compound & symmetry & method & result \\
\hline
BaCuCmTe$_{3}$ & Cmcm & r2SCAN+rVV10 shifted to the HSE06 gap & refractive index for 589 nm light polarised parallel to the a-axis 3.35; index of refraction along b at a wavelength of 589 nm 3.16; c-axis refractive index at 589 nm 3.44 \\
Bi$_{2}$Ca$_{4}$O$_{9}$ & P2$_{1}$/c & r2SCAN shifted to the HSE06 gap & refractive index at 589 nm at 49° to the c axis 2.18; index of refraction along b at a wavelength of 589 nm 2.18; principal refractive index at 589 nm (24° from a) 2.22 \\